Simulation summary

surface reaction CH$_2$NH$_2$_ads → CHNH$_2$_ads + H_ads on NiSi(010) terminated by both Ni and Si atoms (axis convention b < a < c) / rev-vdW-DF2 / C-H bond length in the transition state (breaking bond) 1.67 Å / transition-state imaginary-mode wavenumber with immobile slab atoms, sign dropped 702 cm⁻¹ / q$_{Bader}$(ads) at the TS -0.76 e / change in forward activation energy on including zero-point energy -0.19 eV
amorphous InGaZnO4 of low density (5.53 g/cm³), In atom (neighbours O at 2.07, 2.09, 2.14 and 2.27 Å; H at 1.98 Å; nearest metal Zn at 3.17 Å; 1.98 Å from the defect) at an O vacancy with one H 2.6 Å away (charge -1; as H on metal; the missing O was bonded to 2 In and 1 Zn; the metals nearest to the vacant site are In at 1.5 Å, In at 1.9 Å, Zn at 3.3 Å, Zn at 3.4 Å and Zn at 3.5 Å) / LAK ΔSCF on r2SCAN geometries (remark: not checked against measurements; a learned potential made the glass; the structure isn't a minimum in HSE06; metals trap two of the electrons, and in HSE06 such forms are almost never as stable as charge +1; without the cell's charged background, about 0.2 eV higher per unit of positive charge) / In 3d core-level binding energy shift relative to the In average in the defect-free film 0.07 eV
4H-carborundum [P6$_3$mc, No. 186], Ge$_{Si}$-B$_{C}$ pair, 4H polytype, charge 0, spin 1/2, on the hexagonal site of Si and the quasi-cubic site of C, about C1 symmetry, nucleus: Ge with 3 C at 1.94 to 1.99 Å and 1 B at 2.01 Å, part of the defect, 2.01 Å from the atom with the most spin / DD-PBE0 on HSE06 geometries / C$_Q$(⁷³Ge) -22.7 MHz / atomic spin population (Voronoi partitioning) 0.063 electrons
the gas-phase protolysis Cu(iPr-amd) + N2H4 → Cu(NH2NH) + HiPr-amd, HiPr-amd: N,N'-diisopropylacetamidine, iPr-amd: N,N'-diisopropylacetamidinate / ωB97X-D3(BJ) / Δ$_r$S(298 K, 1 bar) 24.9 J/(mol K)
originally adsorbate-free Ge(100) with buckled dimer rows in p(2×2) order, with 0.8 S nm⁻² added by adsorption, surface unit cell of 1.28 nm² / rev-vdW-DF2//r2SCAN+rVV10 (remark: r2SCAN+rVV10 missed its lab check on level shifts) / surface-modification-induced change in vacuum level relative to the electrostatic potential at the slab center 0.24 eV
bare Ru(0001), Si atom (bonded to C and 3 Cl) of intact adsorbed SiMeCl3, coverage 0.99 per nm² / r2SCAN on r2SCAN+rVV10 geometries (remark: at best metastable, as a reacted form is lower) / ground-state Bader charge of Si 2.82 e / QTAIM charge of Si in the presence of the core hole, including the hole's charge 1.86 e / increase in the adsorbate's Bader electron population with the core hole (an overestimate of the charge transfer) 0.75
gas-phase silylation Ir(acac)(cod) + SiH$_2$Cl$_2$ → Ir(SiHCl$_2$)(cod) + Hacac, Hacac: acetylacetone (enol), acac: acetylacetonate, cod: 1,5-cyclooctadiene / r2SCAN-D4//ωB97X-D3(BJ) (remark: not checked against measurements) / TS enthalpy at 298 K relative to separated reactants (singlet pathway, step 2 of 2) 19.4 kJ mol⁻¹
monoclinic zirconium(IV) oxide [P2$_1$/c, No. 14], Ti$_{Zr}$-N$_{O}$ pair, charge +2, spin 1/2, on the O site with 3 Zr at a mean 2.09 Å, about C1 symmetry, nucleus: Zr with 7 O at 2.02 to 2.29 Å, 3.07 Å from the atom with the most spin / DD-PBE0 on HSE06 geometries / atomic spin population (Voronoi partitioning) 0.012 electrons
dissociation of adsorbed Si$_3$H$_8$ into adsorbed SiH$_3$SiHSiH$_3$ and H on CH$_2$CHCH$_2$-precovered Co/Si-terminated CoSi(100) (3.4 CH$_2$CHCH$_2$/nm²), 1.17 nm² surface supercell / harmonic transition-state theory on rev-vdW-DF2 (remark: this method missed its lab check on clean surfaces' barriers; the layer rearranges into a higher form than its reference, and a lower one may exist; it may split as it lands) / log10 of the forward rate coefficient in s⁻¹ at 200 °C 8.0 / log10 of the forward rate coefficient in s⁻¹ at 300 °C 8.7 / log10 of the forward rate coefficient in s⁻¹ at 400 °C 9.2
surface-hydroxylated m-HfO$_2$($\bar{1}$11) (2.3 OH_t and 2.3 OH_br per nm²), O atom (in C8H19HfO3; bonded to H and Hf, and to Hf of the surface) of the adsorbed product of the step O-Hf(OtBu)3* + H2O → O-Hf(OH)(OtBu)2* + tBuOH (earlier: Hf(OtBu)4 binds at O-H and loses OtBu as tBuOH), θ = 0.76 nm⁻² / PBEsol ΔSCF on r2SCAN+rVV10 geometries (remark: its lab check passed, but had no case like this; the product may have lower forms) / O 1s core ionization energy (relative to the vacuum level of the surface with no adsorbate, calibrated using one experimental peak) 537.34 eV / O 1s BE shift from the substrate signal 1.99 eV
amorphous In-Zn mixed oxide with a molar In-to-Zn ratio of 5:1, In atom (bonded to 6 O; 3.58 Å from the defect) at an O vacancy (charge 0; the missing O was bonded to 3 In; nearest metals In at 1.8 Å, In at 1.9 Å, In at 2.2 Å, Zn at 3.4 Å and Zn at 3.5 Å) / LAK on r2SCAN geometries (remark: such values missed their lab check, which had only other elements; a learned potential made the glass; it may ionize in a larger cell; includes a lasting rearrangement of the glass) / ¹¹⁵In NQCC (C_Q) -269 MHz
reaction Al(CH3)3Cl* + ZrCpCl2* → Zr(CH3)CpCl2* + Al(CH3)2Cl* on Al-terminated D023-ZrAl3(110) / r2SCAN+rVV10//rev-vdW-DF2 (remark: the same calculation in rev-vdW-DF2 missed its lab check) / E$_{TS}$ − E$_{IS}$, with the reactants adsorbed separately as the initial state 1.09 eV
amorphous Ga-Zn mixed oxide with a molar Ga-to-Zn ratio of 5:1, O atom (neighbours Ga at 1.85 Å (which has 5 O), Ga at 1.90 Å (3 O), Zn at 1.97 Å (5 O); 3.24 Å from the defect) at an O vacancy (charge 0; the missing O was bonded to 3 Ga; nearest metals Ga at 1.5 Å, Ga at 1.7 Å, Ga at 2.9 Å, Ga at 3.0 Å and Zn at 3.5 Å) / HSE06 ΔSCF on r2SCAN geometries (remark: not checked against measurements; a learned potential made the glass) / O 1s core-level binding energy shift relative to the O average in the defect-free film -0.69 eV
polar orthorhombic (Pca21) HfO$_2$ with Sr on 3.12% of the cation sites and W on 3.12% of the cation sites, σ = 0, Hf$_{30}$SrWO$_{64}$ SQS (one configuration), homogeneous P reversal through Pbcm, O anions traversing the metal planes / r2SCAN+rVV10 / anion switching displacement relative to the cations (mean) 0.697 Å / path-averaged effective charge of an anion -2.04 e
reaction H2* → 2 H* on Al-terminated γ-TiAl(110) precovered with 13.9 N per nm², 1.37 nm² surface supercell / optB88-vdW//rev-vdW-DF2 (remark: the same calculation in rev-vdW-DF2 missed its lab check on clean surfaces' barriers; the surface itself rearranges; the layer rearranges into a lower form than its reference; an adsorbed state may be short-lived; the layer has a lower arrangement that the search missed; counts from the reactant's rearranged layer; the top may be too high, as its layer is in a higher form than the reactant's; may include a further rebuilding of the surface; a lower path may have been missed) / activation energy (E$_a$) relative to the adsorbed reactant state 0.55 eV
wurtzite AlN [P63mc], Co on Al's site, charge -2, spin 1, about C1 symmetry, nucleus: N with 3 Al at 1.81 Å and 1 Co at 2.14 Å, 2.14 Å from the atom with the most spin / r2SCAN on HSE06 geometries (remark: in a test radical the isotropic part was over 25% off the all-electron value) / isotropic hyperfine parameter A$_{iso}$ of ¹⁴N 2.79 MHz / axial part b of the ¹⁴N hyperfine interaction (A∥ = a$_{iso}$ + 2b) 0.71 MHz
added carbon atom in amorphous Ta$_4$N, in one cell, at the highest saddle of the easiest endless path, with nearby atoms Ta 2.03, Ta 2.04, Ta 2.25, Ta 2.26, Ta 2.28 Å away, without zero-point energy / RPBE on rescaled r2SCAN geometries (remark: not checked against measurements; for H in metallic glasses such barriers are mostly above the measured ones; a learned potential made the glass) / solution energy plus diffusion barrier per atom, from diamond 0.62 eV
reaction Ir(hfac)(CO)2* → Ir(CO)2* + hfac* on Ir(111) precovered with 4.3 C2H5 per nm², 1.61 nm² cell, hfac: hexafluoroacetylacetonate / rev-vdW-DF2 (remark: this method missed its lab check on clean surfaces' barriers; the barrier may be too high, as the path starts above the reactants' lowest state; any barrier to entering the layer is left out) / transition-state energy relative to the gas-phase reactant 0.28 eV
amorphous In-Ga mixed oxide with a molar In-to-Ga ratio of 1:2, O atom (bonded to 1 In and 2 Ga; 1.94 Å from the defect) at interstitial H (charge -1; as a hydroxyl; nearest metals Ga at 2.3 Å, In at 2.5 Å, In at 2.5 Å, In at 2.8 Å and Ga at 3.1 Å) / DFT-r2SCAN (remark: not checked against measurements; a learned potential made the glass; metals trap two of the electrons, and in HSE06 such forms are almost never as stable as charge +1; includes a lasting rearrangement of the glass; without the cell's charged background, about 0.2 eV higher per unit of positive charge; with the core hole its sign may differ) / O 1s BE shift (initial state only) vs. mean O BE of the defect-free film -0.14 eV / O 1s binding energy shift without final-state effects, relative to the same atom in the absence of the defect 0.04 eV
a free-standing (001) film of 6 cation layers cut from monoclinic (P21/c) ZrO2, 2×1 cell, bare, doped with 2 Ga for Zr and 1 O vacancy per 54 Å² cell, dopants in the outermost cation layer / r2SCAN+rVV10 (remark: not checked against measurements) / solution energy per Ga from beta-Ga$_2$O$_3$, precipitating monoclinic ZrO$_2$ 0.000 eV per Ga / change in E$_{vac}$(dopant side) − E$_{vac}$(far side) due to doping -0.03 eV
diffusion of the pair of substitutional S and a vacancy on Cu sites along the (101)[010] symmetric tilt grain boundary in θ-CuAl2 / DFT-r2SCAN (remark: not checked against measurements; the defect's lowest form includes an antisite, and might come apart; a path might leave an antisite behind; a lower structure of the clean boundary exists; a lower path may exist) / migration barrier E$_m$, [010] direction 1.96 eV / migration barrier E$_m$, [$\bar{1}$01] direction 1.96 eV / lowest-direction migration energy relative to bulk 0.66 eV / migration barrier in the easiest direction minus the bulk's, plus the segregation energy -0.25 eV
wurtzite GaN [P63mc], Mn on Ga's site next to Sc on Ga's site, charge -1, spin 5/2, about Cs symmetry, nucleus: Ga with 4 N at 1.90 to 1.97 Å, 3.18 Å from the atom with the most spin, mean of 2 alike / r2SCAN on HSE06 geometries / ⁶⁹Ga quadrupolar coupling constant C$_Q$ -11.9 MHz / atomic spin population (Voronoi partitioning) 0.009 electrons
β-trisilicon tetranitride, Ag$_{Si}$ defect, charge -2, spin 1/2, about Cs symmetry, nucleus: Si with 4 N at 1.65 to 1.76 Å, 3.14 Å from the atom with the most spin, mean of 2 alike / DD-PBE0 on HSE06 geometries (remark: the isotropic part lacks core polarization) / ²⁹Si isotropic hf coupling (A$_{xx}$ + A$_{yy}$ + A$_{zz}$)/3 2.88 MHz / A$_{dip}$(²⁹Si) (A∥ = A$_{iso}$ + 2A_dip) -0.79 MHz
α-cristobalite SiO$_2$(101) with 4.9 Q3 silanols (single Si-OH) per nm², reaction O-H* + VOCl3 → O-VCl3(OH)* (addition across a double bond), surface cell area 1.63 nm² / r2SCAN+rVV10 / r(H-O), bond formed, in the product geometry 1.03 Å / r(V-O), bond formed, in the product geometry 1.73 Å
InP [F-43m], Ge on In's site at the perfect screw dislocation, Burgers vector 1/2⟨110⟩, line along ⟨110⟩, core structure: glide set, reconstructed with a double period, one defect per 16.7 Å of line / DFT-r2SCAN / d$_{min}$(Ge–X) in bulk, X = any neighboring atom, charge state +1 2.38 Å / Löwdin partial charge of Ge in the bulk for the +1 charge state 0.35 e
zirconium(IV) carbide [Fm$\bar{3}$m, No. 225], vacancy-assisted Bi migration, C-site substitutional–vacancy pair, vacancy also on the C site / PBEsol on r2SCAN geometries (remark: not checked against measurements) / solute–vacancy binding energy (positive = attractive) 0.23 eV
complex of one oxygen vacancy and 2 hydrogen atoms near the a-HfO$_2$/a-SiO$_2$ interface, 2.7 Å from interface 1 on the amorphous HfO$_2$ side / DFT-r2SCAN (remark: one site in one model; a metastable level in HSE06; the passivant doesn't stay bonded at the defect; the same calculation in HSE06 missed its lab check) / (+4/+3) charge transition level above the a-HfO$_2$ VBM 3.16 eV
amorphous Ga-Zn oxide (Ga:Zn = 2:1), O atom (bonded to 1 Ga and 2 Zn; to 2 Ga and 2 Zn without the defect; 2.35 Å from the defect) at an O vacancy (charge +2; the missing O was bonded to 2 Ga and 2 Zn; nearest metals Ga at 2.1 Å, Zn at 2.2 Å, Ga at 2.4 Å, Ga at 3.5 Å and Zn at 3.5 Å) / HSE06 on r2SCAN geometries (remark: such values missed their lab check; a learned potential made the glass; includes a lasting rearrangement of the glass; the sign means little, as η is near 1) / oxygen-17 quadrupolar coupling C_Q -4.19 MHz
rutile titanium(IV) oxide [P4$_2$/mnm, No. 136], F$_{O}$-Al$_{Ti}$ pair, charge -1, spin 1/2, about C1 symmetry, nucleus: Ti with 6 O at 1.88 to 2.06 Å, 2.89 Å from the atom with the most spin / DD-PBE0 on HSE06 geometries (remark: hardly checked against measurements for such a metal; the orbital term is left out, and may be large) / A$_{dip}$(⁴⁷Ti) (A∥ = A$_{iso}$ + 2A_dip) 1.55 MHz
galena (PbS) [Fm-3m], interstitial As / DFT-HSE06 (remark: a lower state may be missing; spin-orbit coupling matters here, and is left out; this method missed its lab check) / (+1/−1) CTL above the VBM 0.45 eV / (+1/−1) CTL below the CBM 0.35 eV
amorphous In-Ga oxide (In:Ga = 1:1), Ga atom (bonded to 6 O; to 5 O without the defect; 3.49 Å from the defect) at interstitial H (charge -1; as a hydroxyl; nearest metals Ga at 2.4 Å, In at 2.7 Å, In at 2.8 Å, Ga at 3.0 Å and Ga at 3.1 Å) / HSE06 on r2SCAN geometries (remark: such values missed their lab check; a learned potential made the glass; it may ionize in a larger cell; metals trap two of the electrons, and in HSE06 such forms are almost never as stable as charge +1) / nuclear quadrupole coupling constant C_Q of ⁷¹Ga -23.9 MHz
interstitial H in amorphous In-Sn oxide (In:Sn = 1:1) / DFT-HSE06 (remark: a learned potential made the glass; not checked against measurements; the RPA puts such levels lower in energy) / site-to-site spread (1σ) in the (+1/-1) defect level with only the hydride included in charge state -1 0.17 eV